* nitrided SiO2 on the polar faces of 4H-SiC, C atom (bonded to 2 H at 1.08 to 1.10 Å and 2 Si at 1.94 to 1.98 Å; bonded to the added H; 0.7 Å into the amorphous SiO2 from the interface at the Si face (0001) of 4H-SiC) at interstitial H (charge 0; spin moment 1 μB; 1.1 Å into the amorphous SiO2 from the interface at the Si face (0001) of 4H-SiC) in a stack: PBEsol ΔSCF on HSE06 geometries (remark: atoms' shifts narrowly missed their lab check; one small model of the interface) initial-state term of ΔEB(C 1s) relative to the same atom in the defect-free model -0.86 eV, final-state relaxation contribution to the C 1s BE shift vs. the same atom with no defect 0.50 eV
* α-cristobalite SiO2(101) with 4.9 single silanols per nm², reaction O-InCl2* + Sb(SiMe3)3 → O-InCl(Sb(SiMe3)2)* + SiMe3Cl (ligand swap with a co-reactant; following O-H* + InCl3 → O-InCl2* + HCl; the grafted In is bonded to one O and one OH of the surface), 1.63 nm² cell: HSE06-D3(BJ)//r²SCAN+rVV10 (remark: not checked against measurements) energy barrier measured from the adsorbed state 1.17 eV, saddle-point energy relative to the separated reactants -0.63 eV, ΔE‡_rev (adsorbed products) 1.47 eV
* clean monoclinic HfO₂(-111) slab, surface O atom (bonded to 3 Hf, and to Si of the adsorbate; 0.5 Å below the adsorbate-free surface's top heavy atom) beside intact adsorbed SiH(NMe2)3, coverage 0.76 per nm²: r²SCAN on r²SCAN+rVV10 geometries Bader atomic charge q(O) in the electronic ground state -1.48 e, O Bader charge (core-hole state, incl. hole charge) -0.90 e
* amorphous In-Ga-Zn oxide (In:Ga:Zn = 5:1:3), O atom (bonded to 3 In and 1 Zn; 2.57 Å from the defect) at an O vacancy with one H 3.7 Å away (charge +1; as H on metal; the missing O was bonded to 3 In and 1 Zn; the metals nearest to the vacant site are Zn at 1.6 Å, In at 2.1 Å, In at 2.6 Å, Zn at 3.0 Å and In at 3.0 Å): LAK on r²SCAN geometries (remark: such values missed their lab check; a learned potential made the glass) nuclear quadrupole coupling constant C_Q of ¹⁷O 2.16 MHz